First-principles data

monoclinic Ga2O3, O_i-Ti_Ga, q = 0, S = 1/2, 6-fold coordinated Ga site with a mean O–Ga distance of 2.00 Å, approximate C1 symmetry / DD-PBE0 on HSE06 geometries (remark: this charge is never the stable one) / net spin on all the Ga atoms: -0.02 electrons / net spin on all the O atoms: 1.05 electrons / net spin on all the Ti atoms: -0.03 electrons
wurtzite GaN (space group P63mc), Mn on Ga's site next to a vacancy of N, charge 0, spin 5/2, about Cs symmetry / r²SCAN on HSE06 geometries / net spin on all the Ga atoms: 0.18 electrons / net spin on all the Mn atoms: 4.46 electrons / net spin on all the N atoms: 0.36 electrons
rutile O2Sn (space group P4_2/mnm), Zn_Sn-Ga_Sn, charge state -2, total spin 1/2, point group approx. Cs / DD-PBE0 on HSE06 geometries / net spin on all the Ga atoms: -0.01 electrons / net spin on all the O atoms: 1.02 electrons / net spin on all the Sn atoms: -0.01 electrons / net spin on all the Zn atoms: 0.00 electrons
GaP, V_P-Mg_Ga, defect charge +1, electron spin 1/2, point symmetry close to C_3v / r²SCAN on HSE06 geometries (remark: this charge is never the stable one) / net spin on all the Ga atoms: 0.62 electrons / net spin on all the Mg atoms: 0.13 electrons / net spin on all the P atoms: 0.25 electrons